Calculated properties

Within r²SCAN molecular dynamics, the recoil ejection of F from the surface of initially clean Si(100)-p(2×2) (asymmetric dimers) with 6.8 F/nm² added (fluorine at the very top of the slab, attached through 1 F–Si bond, recoiling perpendicularly outward, 0 K, 1.18 nm² cell) (remark: this method missed its lab check on differences between elements' cohesive energies) is found to have a threshold recoil energy Eth of 6.79 eV and a ratio of the recoil energy threshold to the removal energy with atoms held fixed of 1.19.
The recoil ejection of Hf from the surface of fluorinated monoclinic HfO2(001), with 7.6 bridging F per nm² (kick along the outward normal to the Hf atom, which has 4 Hf-O and 2 Hf-F bonds to the surface and lies 1.13 Å below the highest atom, 1.06 nm² cell at 0 K) was studied in r²SCAN molecular dynamics (remark: not checked against measurements; may be off, as the trajectory didn't conserve energy well; it probably has to squeeze past another atom), where its threshold recoil energy (at which the Hf leaves as HfF2O) equals 16.9 eV.